zinc-blende GeSi, sodium-for-germanium substitution (Na_Ge) by HSE06 => distance from the Na atom to its nearest neighbour, Si (charge +1) 2.73 Å, displacement of the Na atom from the lattice site (charge +1) 0.83 Å, distance from the Na atom to its nearest neighbour, Si (charge 0) 2.79 Å, displacement of the Na atom from the lattice site (charge 0) 1.06 Å